* reaction NiCp(NO)* → Ni(Cp)* + NO* on Al-terminated NiAl(100): harmonic transition-state theory on optB88-vdW//rev-vdW-DF2 (remark: the same calculation in rev-vdW-DF2 missed its lab check on barriers; it probably has a faster way to split; no saddle, as the path falls straight to the products) log10 of the reverse rate coefficient in s⁻¹ per surface site at 300 °C, for unit coverages of the reacting species -1.3, log10 of the reactive sticking coefficient at 300 °C 0.0
* O2 on Rh(100): detailed balance with unit sticking on r2SCAN+rVV10//rev-vdW-DF2 (remark: the same calculation in rev-vdW-DF2 missed its lab check on binding energies) log10 k_des (s⁻¹) at 200 °C -3.3, log10 k_des (s⁻¹) at 300 °C 0.1, log10 k_des (s⁻¹) at 400 °C 2.4
* F-43m ZnSe host with nitrogen incorporated at 3.12% of the selenium lattice positions (6.9×10²⁰ cm⁻³), periodic dopants in the neutral charge state, lattice vectors of the r2SCAN-relaxed undoped host, spin-orbit effects omitted: LAK on r2SCAN geometries (remark: not checked against measurements) band velocity renormalization v/v_undoped at the Fermi surface (corrected for Brillouin-zone folding) 0.95, spectral weight retained by the unfolded band at EF 95 %, projection of the band onto N atoms at the Fermi surface 3.2 %, replaced-atom character of the undoped band at the Fermi surface 2.4 %
* wurtzite AlN, B_Al-Hf_Al pair, most stable configuration of each charge state: HSE06 (remark: not checked against measurements) Ω_rel at q = 0 -1.6 Å^3, rate of change of formation energy with (001) in-plane biaxial tensile strain at charge 0 -56 meV/%, strain derivative of the defect formation energy for uniaxial stress along [100] (tensile strain positive), charge state 0, minimum over defect orientations -48 meV/%, rate of change of the formation energy with uniaxial-stress tensile strain along [100], q = 0, highest value over orientations 2 meV/%
* HfSiO4 (I41/amd), La on Hf's site next to interstitial H, charge +1, spin 1/2, about C1 symmetry, nucleus: O with 1 Si at 1.66 Å and 2 Hf at 2.19 to 2.30 Å, 2.24 Å from the atom with the most spin: r2SCAN on HSE06 geometries (remark: the defect's images may have set the spin's place) net spin within the atom's Voronoi cell 0.341 electrons
* NiCl2(ad) + Al(CH3CH(CH2)CH3)3(ad) → NiCl(ad) + Al(CH3CH(CH2)CH3)3Cl(ad) on Ni2Al3(10-11) (Al-terminated): optB88-vdW//rev-vdW-DF2 (remark: the same calculation in rev-vdW-DF2 missed its lab check; the barrier may be far too high, as the path may not begin at the reactant's lowest pose; only an estimate, as no saddle converged) E_act vs. separately adsorbed reactants 0.52 eV
* HI adsorbed on silicon-terminated TaSi2(10-12) after deposition of 7.9 at./nm² of silicon, surface cell area 1.53 nm²: r2SCAN+rVV10//rev-vdW-DF2 (remark: the same calculation in rev-vdW-DF2 missed its lab check on clean surfaces) Ead (negative = bound) -0.37 eV, ΔE_ads relative to the clean surface (positive = weaker adsorption) -0.04 eV
* α-Al2O3, Ge_Al-Mg_Al pair, charge +1, spin 1/2, about C1 symmetry, nucleus: Ge with 6 O at 1.86 to 1.95 Å, part of the defect, 4.0 Å from the atom with the most spin: HSE06 (remark: HSE06, which gave the structure, may spread the hole too far; the isotropic part lacks core polarization) isotropic ⁷³Ge hyperfine constant 0.02 MHz, ⁷³Ge axial hyperfine parameter b (defined by A∥ = a + 2b) -0.03 MHz
* Si3H8* ⟶ SiH3SiHSiH3* + H* on a 15.8 nm⁻² Si-precovered, Si-terminated PtSi(011) surface (b < a < c), surface cell area 1.58 nm²: optB88-vdW//rev-vdW-DF2 (remark: not checked against measurements; the surface itself rearranges; the layer rearranges into a lower form than its reference; an adsorbed state may be short-lived; the search may have missed a lower arrangement of the layer) ΔrE for separately adsorbed species -1.59 eV
* amorphous Si2N2O surface carrying 1.7 NH2, 3.4 OH and 3.4 NH per nm², with 5.1 HCl per nm² adsorbed, 1.18 nm² surface cell: HSE06//r2SCAN+rVV10 (remark: a rebuilt layer, which a real surface needn't reach; one patch of a glass that a learned potential made; the starting surface has a lower form) vacuum potential energy step change from the unmodified surface, relative to the deep-slab potential 1.11 eV
* gaseous SiF3(O2CH), name: trifluoro(formato)silane: binary-encounter-Bethe (BEB) theory on Hartree-Fock orbitals with an ωB97M-V threshold (remark: this method missed its lab check) maximum total electron-impact ionization cross section 8.74 Å²
* a-Ga-Zn-O (cation ratio Ga:Zn = 1:1), Zn atom (bonded to 3 O; to 4 O without the defect; 2.66 Å from the defect) at an O vacancy (charge +2; the missing O was bonded to 4 Zn; nearest metals Zn at 2.3 Å, Zn at 2.5 Å, Zn at 2.7 Å, Zn at 2.7 Å and Ga at 3.3 Å): r²SCAN (remark: not checked against measurements; a learned potential made the glass; without the cell's charged background, about 0.2 eV higher per unit of positive charge; with the core hole its sign may differ) ΔEB(Zn 1s, initial state) with respect to the pristine-film Zn average 0.83 eV, initial-state Zn 1s core-level shift (CLS) from the same atom's binding energy in the pristine structure 0.75 eV
* the aqueous cleavage of the Si-Si bond of Si(SiH3)(OH)2-SiH3 (a cluster model of silicon) by OH⁻, 2 further explicit waters, etchant at 1 mol/L, associative path: ωB97M-V/SMD//B3LYP-D4 (remark: this method missed its lab check) electronic energy of the post-reactive complex measured from the reactants at infinite separation -186.4 kJ/mol
* bare β-Ga2O3(010), surface O atom (bonded to Ga, and to W of the adsorbate; 0.7 Å above the adsorbate-free surface's top heavy atom) beside reacted WF6 (split into F5W (on Ga and O) and F (on Ga)), coverage 0.73 per nm²: r2SCAN ΔSCF on r2SCAN+rVV10 geometries (remark: its lab check passed, but had no case like this; the surface is metastable, as it has a lower form; other products may be lower) O 1s BE (vs. E_vac of the adsorbate-free surface, one-point calibration to experiment) 537.39 eV, O 1s BE shift from the substrate signal 1.05 eV, initial-state contribution to the O 1s core-level shift relative to the substrate peak 1.22 eV, final-state term of ΔEB(O 1s) relative to the substrate peak -0.17 eV
* fluorinated monoclinic HfO2(001), with 7.6 bridging F per nm², intact adsorbed H2O2, coverage 0.95 per nm²: r2SCAN on r2SCAN+rVV10 geometries (remark: one of several forms of this termination; the surface is metastable, as it has a lower form) ΔVL on adsorption with respect to the adsorbate-free substrate -0.11 eV
* Cl_Cu substitution at the CSL Σ5 (310)[001] symmetric tilt boundary in θ CuAl2, one solute per 0.91 nm² of boundary area: r²SCAN (remark: not checked against measurements; the solute relaxes over 1 Å off that site) segregation energy from its most stable form, off the lattice sites beside an empty Cu site, in bulk CuAl2 (negative if bound) (most stable site) -0.62 eV